crystal  space group  system  theory  remark  result
MoNb3S4Se4  P3m1  -  PBE+D3(BJ)  doubtful  density of states within about 0.4 eV of the Fermi level 0.548 states/eV per atom; spin polarisation near the Fermi level -1.42 %
ZnCuIn4O8  F-43m  -  MACE-MPA-0 (machine-learned potential)  -  formation energy -1.50 eV/atom
cubic Cr3SbF12  Im-3m, #229  -  r2SCAN  -  largest spin moment on one atom 2.880 μB
AlS  -  isolated sheet, cell parameters taken from GaS  optB88-vdW  -  lowest optical phonon at the zone centre (negative if imaginary) 85.44 cm⁻¹
rhombohedral CoAg  R-3m, #166  at p = 6 GPa  PBE  -  volume 14.0 Å³/atom
orthorhombic MgCd2HgS4  Amm2, #38  -  PET-MAD-S 1.6 (machine-learned potential)  -  formation energy -0.89 eV/atom
monoclinic CoPdNi2Si8  Cm, #8  -  WC  -  density of states within about 0.4 eV of the Fermi level 0.219 states/eV per atom
monoclinic ZrWO5  Pm, #6  -1% (001) biaxial strain  r2SCAN  -  computed smallest direct gap 1.397 eV
zincblende BP  F-43m, #216  -3% (111) biaxial strain  PET-OMAD-S (machine-learned potential)  -  energy relative to the unstrained cell 27.86 meV/atom; mean in-plane stress, positive in tension -13.51 GPa
Zr3VC4  Pm-3m  -  PBE  -  density of states within about 0.2 eV of the Fermi level 0.350 states/eV per atom
Sc6GaC2Bi  P4/mmm  +3% uniaxial strain along [001]  PBEsol  -  lattice constant a 4.457 Å; lattice constant c 9.194 Å; density 5.205 g/cm³; mean distance to the nearest neighbour 2.426 Å; shortest distance from Sc to its first shell of neighbours 2.232 Å; longest distance from Sc to its first shell of neighbours 2.303 Å
monoclinic IrPt7Si8  Pm, #6  -  MACE-MPA-0 (machine-learned potential)  -  bulk modulus 199 GPa